DFT results

Within LAK on r2SCAN geometries, an O atom (bonded to 1 In, 2 Ga and 1 Zn; 3.98 Å from the defect) at interstitial H (charge -1; as a hydroxyl; nearest metals Ga at 2.3 Å, Ga at 2.8 Å, In at 3.3 Å, In at 3.3 Å and In at 3.6 Å) in melt-quenched amorphous InGaZnO4 (quench rate 270 K/ps) (remark: such values missed their lab check; a learned potential made the glass; metals trap two of the electrons, and in HSE06 such forms are almost never as stable as charge +1) is found to have a ¹⁷O quadrupolar coupling constant C_Q of -1.73 MHz.